{"compound": "gas-phase conversion of TiI₄ to Ti(PH₂)I₃ via protonolysis by PH₃ with release of HI", "method": "PBE0-D3(BJ)//ωB97X-D3(BJ)", "remark": "the same calculation in ωB97M-V missed its lab check on activation energies", "activation enthalpy at 298 K (from separated reactants, singlet path) [kJ/mol]": 122.8}
{"compound": "gas-phase addition pathway from OsO₄ + HF to OsO₃(OH)F", "method": "PW6B95-D3(BJ)//ωB97X-D3(BJ)", "remark": "not checked against measurements", "activation enthalpy at 298 K (from separated reactants, singlet path) [kJ/mol]": 86.1}
{"compound": "the gas-phase oxygen transfer Ir(acac)(cod) + N2O → IrO(acac)(cod) + N2", "system": "acac: acetylacetonate, cod: 1,5-cyclooctadiene", "method": "PBE0-D3(BJ)//ωB97X-D3(BJ)", "remark": "the same calculation in ωB97M-V missed its lab check on activation energies; spin-contaminated; strong spin-orbit coupling is left out; a far lower saddle may exist", "activation enthalpy at 298 K (from separated reactants, singlet path) [kJ/mol]": 156.5}
{"compound": "HfCl₄ + Si₂Cl₆ → Hf(SiCl₃)Cl₃ + SiCl₄ (silylation, gas phase)", "method": "PW6B95-D3(BJ)//ωB97X-D3(BJ)", "remark": "not checked against measurements", "activation enthalpy at 298 K (from separated reactants, singlet path) [kJ/mol]": 158.2}
{"compound": "CrO₂Cl + SiH₃Cl abstraction channel of the gas-phase CrO₂Cl₂ + SiH₃ reaction", "method": "PBE0-D3(BJ)//ωB97X-D3(BJ)", "remark": "the same calculation in ωB97M-V missed its lab check on activation energies", "activation enthalpy at 298 K (from separated reactants, doublet path) [kJ/mol]": -26.2}
{"compound": "gas-phase abstraction Zr(N(CH₃)₂)4 + CH₃ → Zr(CH₃NCH₂)(N(CH₃)₂)3 + CH₄", "method": "ωB97M-V//ωB97X-D3(BJ)", "remark": "this method missed its lab check on activation energies", "activation enthalpy at 298 K (from separated reactants, doublet path) [kJ/mol]": 32.5}
{"compound": "the gas-phase abstraction Cu(iPr-amd) + O → Cu(CH3CH(CH3)NC(CH2)NCH(CH3)CH3) + OH", "system": "iPr-amd: N,N'-diisopropylacetamidinate", "method": "ωB97M-V//ωB97X-D3(BJ)", "remark": "this method missed its lab check on activation energies; the saddle lies below the separated products", "activation enthalpy at 298 K (from separated reactants, triplet path) [kJ/mol]": -107.5}
{"compound": "Mo(CH₂CHCH₂)₄ + Si₂H₆ → Mo(CH₂CHCH₂)₃(SiH₃) + SiH₃CH₂CHCH₂ (silylation, gas phase)", "method": "PBE0-D3(BJ)//ωB97X-D3(BJ)", "remark": "not checked against measurements; part of the path wasn't followed, so the barrier may be higher", "activation enthalpy at 298 K (from separated reactants, singlet path) [kJ/mol]": 178.0}
{"compound": "gas-phase protolysis Ru(C2H5)Cp(CO)2 + PH3 → Ru(PH2)Cp(CO)2 + C2H6", "method": "ωB97M-V//ωB97X-D3(BJ)", "remark": "this method missed its lab check on activation energies; part of the path wasn't followed, so the barrier may be higher", "activation enthalpy at 298 K (from separated reactants, singlet path) [kJ/mol]": 197.1}
{"compound": "vapor-phase conversion of AlH₂(C₂H₅) and SiH₄ into AlH₃ and SiH₃CH₂CH₃ by exchange of ligands", "method": "PBE0-D3(BJ)//ωB97X-D3(BJ)", "remark": "not checked against measurements", "activation enthalpy at 298 K (from separated reactants, singlet path) [kJ/mol]": 69.5}
{"compound": "gas-phase protolysis Ti(CH3)2Cp2 + N2H4 → Ti(NH2NH)(CH3)Cp2 + CH4", "method": "ωB97M-V//ωB97X-D3(BJ)", "remark": "this method missed its lab check on activation energies", "activation enthalpy at 298 K (from separated reactants, singlet path) [kJ/mol]": 111.5}
{"compound": "vapor-phase conversion of NiCl₂ and SiH₂I₂ into NiClI and SiH₂ClI by exchange of ligands", "method": "CCSD(T)//ωB97X-D3(BJ)", "remark": "not checked against measurements; its basis overbinds saddles with such heavy atoms, so the barrier is probably too low", "activation enthalpy at 298 K (from separated reactants, triplet path) [kJ/mol]": 2.9}
{"compound": "vapor-phase conversion of TiH₃Cl and SiH₄ into TiH₄ and SiH₃Cl by exchange of ligands", "method": "CCSD(T)//ωB97X-D3(BJ)", "remark": "not checked against measurements; the saddle lies below the separated products; its basis overbinds saddles with such heavy atoms, so the barrier is probably too low", "activation enthalpy at 298 K (from separated reactants, singlet path) [kJ/mol]": 89.0}
{"compound": "the gas-phase addition Mo((CH3)3CN)2(N(CH3)2)2 + HCl → Mo((CH3)3CNH)((CH3)3CN)(N(CH3)2)2Cl", "method": "PW6B95-D3(BJ)//ωB97X-D3(BJ)", "remark": "not checked against measurements", "activation enthalpy at 298 K (from separated reactants, singlet path) [kJ/mol]": -34.7}
{"compound": "vapor-phase conversion of SiBr₄ and Al(C₂H₅)₃ into SiBr₃CH₂CH₃ and Al(C₂H₅)₂Br by exchange of ligands", "method": "PBE0-D3(BJ)//ωB97X-D3(BJ)", "remark": "not checked against measurements", "activation enthalpy at 298 K (from separated reactants, singlet path) [kJ/mol]": 62.5}
{"compound": "the gas-phase protolysis SiCl4 + CH3C(O)OH → SiCl3OC(CH3)(O) + HCl", "method": "r2SCAN-D4//ωB97X-D3(BJ)", "remark": "the same calculation in ωB97M-V missed its lab check on activation energies; part of the path wasn't followed, so the barrier may be higher", "activation enthalpy at 298 K (from separated reactants, singlet path) [kJ/mol]": 44.9}
{"compound": "gas-phase abstraction by CH₃ from Rh(N,N'-dimethylacetamidinate)(CO)₂, giving Rh(CH₃NC(CH₃)NCH₂)(CO)₂ + CH₄", "system": "Me-amd: N,N'-dimethylacetamidinate", "method": "PBE0-D3(BJ)//ωB97X-D3(BJ)", "remark": "the same calculation in ωB97M-V missed its lab check on activation energies", "activation enthalpy at 298 K (from separated reactants, doublet path) [kJ/mol]": 13.9}
{"compound": "gas-phase reaction Ru(dmpd)2 + SiH(NH2)3 → RuH(dmpd) + Si(NH2)3(CH(C(CH2)(CH3))2)", "system": "second reactant: a molecular model of a hydride on nitride; surface modeled: silicon nitride; dmpd: 2,4-dimethylpentadienyl", "method": "PW6B95-D3(BJ)//ωB97X-D3(BJ)", "remark": "not checked against measurements; the saddle lies below the separated products; another of the model's groups binds in the highest saddle, which may lie too low", "activation enthalpy at 298 K (from separated reactants, singlet path) [kJ/mol]": 154.0}
{"compound": "gas-phase abstraction Ir(cod)Cp + CH3 → Ir(cyclo[CH2CH2CHCHCH2CHCHCH])Cp + CH4", "system": "cod: 1,5-cyclooctadiene", "method": "PW6B95-D3(BJ)//ωB97X-D3(BJ)", "remark": "the same calculation in ωB97M-V missed its lab check on activation energies", "activation enthalpy at 298 K (from separated reactants, doublet path) [kJ/mol]": 24.4}
{"compound": "ligand swap between SiH₂I₂ and Si(CH₃)₃(N(CH₃)₂) in the gas phase, forming SiHI₂N(CH₃)₂ + SiH(CH₃)₃", "method": "PBE0-D3(BJ)//ωB97X-D3(BJ)", "remark": "not checked against measurements", "activation enthalpy at 298 K (from separated reactants, singlet path) [kJ/mol]": 77.9}
{"compound": "the gas-phase protolysis B(CH3)3 + HI → BI(CH3)2 + CH4", "method": "PBE0-D3(BJ)//ωB97X-D3(BJ)", "remark": "the same calculation in ωB97M-V missed its lab check on activation energies", "activation enthalpy at 298 K (from separated reactants, singlet path) [kJ/mol]": 46.8}
{"compound": "the gas-phase abstraction SiCl(CH3)3 + NH2 → SiCl(CH2)(CH3)2 + NH3", "method": "ωB97M-V//ωB97X-D3(BJ)", "remark": "this method missed its lab check on activation energies", "activation enthalpy at 298 K (from separated reactants, doublet path) [kJ/mol]": 33.3}
{"compound": "gas-phase conversion of WBr₅ to WBr₄I via protonolysis by HI with release of HBr", "method": "PBE0-D3(BJ)//ωB97X-D3(BJ)", "remark": "the same calculation in ωB97M-V missed its lab check on activation energies; strong spin-orbit coupling is left out", "activation enthalpy at 298 K (from separated reactants, doublet path) [kJ/mol]": 0.5}
{"compound": "gas-phase protolysis SiH(N(CH3)2)(OCH3)2 + CH3OH → Si(N(CH3)2)(OCH3)3 + H2", "method": "ωB97M-V//ωB97X-D3(BJ)", "remark": "this method missed its lab check on activation energies", "activation enthalpy at 298 K (from separated reactants, singlet path) [kJ/mol]": 102.5}